Simulation summary

Sc$_{2}$Ta$_{3}$C$_{4}$ in C2/m
functional: optB88-vdW
density of electronic states g(E) within roughly 0.2 eV on either side of the Fermi level: 0.319 states/eV per atom

USbS in P4/nmm
functional: PBEsol
density of electronic states g(E) within roughly 0.2 eV on either side of the Fermi level: 1.861 states/eV per atom
electron spin polarization in an energy window around E$_{F}$: 80.53 %
maximum local spin moment: 2.074 μ_B

SrIr2SnSb in P4/nmm, (100) surface, 8.8 Å film
functional: HSE12s
density of electronic states g(E) within roughly 0.2 eV on either side of the Fermi level: 0.427 states/eV per atom

FeNi5 in P4/mmm, (101) surface, 11.9 Å film
functional: HSEsol
remark: doubtful: the cells may be in different spin or electronic states, so their differences needn't come from the stated change
density of electronic states g(E) within roughly 0.2 eV on either side of the Fermi level: 0.331 states/eV per atom
electron spin polarization in an energy window around E$_{F}$: -32.21 %

AgAl in P4/nmm, (100) surface, 8.6 Å film
functional: TASK
density of electronic states g(E) within roughly 0.2 eV on either side of the Fermi level: 0.316 states/eV per atom

TiCoAgAl in P4mm, (110) surface plane, 4.0 Å thin film
functional: PBEsol
remark: doubtful
density of electronic states g(E) within roughly 0.2 eV on either side of the Fermi level: 0.931 states/eV per atom

BaCaSb in P4/nmm
functional: HSE06
density of electronic states g(E) within roughly 0.2 eV on either side of the Fermi level: 1.413 states/eV per atom

NaMoF$_{6}$ in Fm$\bar{3}$m
functional: SOGGA
density of electronic states g(E) within roughly 0.2 eV on either side of the Fermi level: 0.972 states/eV per atom
electron spin polarization in an energy window around E$_{F}$: 100 %
maximum local spin moment: 0.828 μ_B

CdBiSb in P3m1
functional: HSE06
density of electronic states g(E) within roughly 0.2 eV on either side of the Fermi level: 0.404 states/eV per atom

Ca$_{3}$InGa, thin film exposing the (001) face, t$_{film}$ ≈ 8 Å, surface ∥ parent {110}_tet
functional: PBEsol
density of electronic states g(E) within roughly 0.2 eV on either side of the Fermi level: 0.805 states/eV per atom

Ir2Cu3 in R-3m, (10-11) surface, 9.2 Å film
functional: r2SCAN
density of electronic states g(E) within roughly 0.2 eV on either side of the Fermi level: 0.807 states/eV per atom

Y$_{3}$Au$_{2}$Zn in P4/mmm, (110) surface plane, 7.5 Å thin film
functional: MGGAC
remark: doubtful
density of electronic states g(E) within roughly 0.2 eV on either side of the Fermi level: 0.949 states/eV per atom

Ba$_{4}$IrCuZn$_{2}$ in P$\bar{6}$m2
functional: HSE06
density of electronic states g(E) within roughly 0.2 eV on either side of the Fermi level: 0.565 states/eV per atom

Zr$_{3}$Ag$_{5}$ in P4/mmm, (110) surface plane, 7.1 Å thin film
functional: HISS
density of electronic states g(E) within roughly 0.2 eV on either side of the Fermi level: 0.419 states/eV per atom

cubic titanium trialuminide
functional: MS-PBEl
density of electronic states g(E) within roughly 0.2 eV on either side of the Fermi level: 0.566 states/eV per atom
mean Fermi velocity ⟨v$_{F}$⟩: 5.197 10⁵ m/s

MgNb$_{2}$Ir$_{2}$ in P4/mbm, (100) surface plane, 3.8 Å thin film
functional: HSEsol
density of electronic states g(E) within roughly 0.2 eV on either side of the Fermi level: 0.924 states/eV per atom

Zr2RhAu6 in C2/m, (100) surface, 12.0 Å film
functional: HSE06
density of electronic states g(E) within roughly 0.2 eV on either side of the Fermi level: 0.467 states/eV per atom

HfTi$_{2}$Al$_{2}$, thin film exposing the (100) face, thickness ≈ 7 Å, indices referred to the ordered cell, In substituted for the outermost Al
functional: LDA
density of electronic states g(E) within roughly 0.2 eV on either side of the Fermi level: 1.230 states/eV per atom

ScHCl in R$\bar{3}$m, 2D sheet, 2-layer stack
functional: N12
density of electronic states g(E) within roughly 0.2 eV on either side of the Fermi level: 0.222 states/eV per atom

Sc$_{3}$NiZn$_{2}$ in Cmmm, (010) surface plane, 20.6 Å thin film
functional: HSE06
density of electronic states g(E) within roughly 0.2 eV on either side of the Fermi level: 0.535 states/eV per atom

ScMoO$_{2}$ in R$\bar{3}$m
functional: OFR2
density of electronic states g(E) within roughly 0.2 eV on either side of the Fermi level: 0.493 states/eV per atom
mean Fermi velocity ⟨v$_{F}$⟩: 4.569 10⁵ m/s

Mn$_{3}$Ga$_{4}$ in R$\bar{3}$m
functional: HISS
density of electronic states g(E) within roughly 0.2 eV on either side of the Fermi level: 0.231 states/eV per atom
electron spin polarization in an energy window around E$_{F}$: -6.98 %
maximum local spin moment: 3.961 μ_B

VPtSe3Te in Pm, sheet, 2 layers
functional: optB86b-vdW
density of electronic states g(E) within roughly 0.2 eV on either side of the Fermi level: 0.394 states/eV per atom
electron spin polarization in an energy window around E$_{F}$: 71.81 %
maximum local spin moment: 1.102 μ_B

Ti$_{3}$In, thin film exposing the (10$\bar{1}$0) face, around 10 angstroms thick, outermost indium swapped out for aluminum
functional: r2SCAN
density of electronic states g(E) within roughly 0.2 eV on either side of the Fermi level: 1.149 states/eV per atom
electron spin polarization in an energy window around E$_{F}$: 2.42 %
maximum local spin moment: 1.174 μ_B

RhNi$_{3}$ in P6$_{3}$/mmc, (0001) surface plane, 8.2 Å thin film
functional: v2-sregTM
remark: doubtful
density of electronic states g(E) within roughly 0.2 eV on either side of the Fermi level: 1.295 states/eV per atom

D019 Ti$_{3}$Sn in P6$_{3}$/mmc
functional: HSE06
density of electronic states g(E) within roughly 0.2 eV on either side of the Fermi level: 0.795 states/eV per atom

C40 titanium disilicide in P6$_{2}$22, (0001) surface plane, 4.4 Å thin film
functional: HSE03
density of electronic states g(E) within roughly 0.2 eV on either side of the Fermi level: 0.531 states/eV per atom

VMoP$_{2}$ in P$\bar{3}$m1, (10$\bar{1}$0) surface plane, 10.9 Å thin film
functional: HSE06
density of electronic states g(E) within roughly 0.2 eV on either side of the Fermi level: 0.364 states/eV per atom

Nb$_{5}$Mo$_{4}$Ru in P4/mmm, (110) surface plane, 9.0 Å thin film
functional: PBEsol
density of electronic states g(E) within roughly 0.2 eV on either side of the Fermi level: 0.840 states/eV per atom

Sc$_{2}$PTe$_{2}$ in R$\bar{3}$m, 2D sheet, 3-layer stack
functional: LDA
density of electronic states g(E) within roughly 0.2 eV on either side of the Fermi level: 0.518 states/eV per atom

TiPdGe in P$\bar{6}$m2
functional: rMS-RPBEl
density of electronic states g(E) within roughly 0.2 eV on either side of the Fermi level: 0.477 states/eV per atom
mean Fermi velocity ⟨v$_{F}$⟩: 3.897 10⁵ m/s

Mg3Pd2Ag3 in P-62m, (10-10) surface, 12.6 Å film
functional: r²SCAN+SOC
density of electronic states g(E) within roughly 0.2 eV on either side of the Fermi level: 0.307 states/eV per atom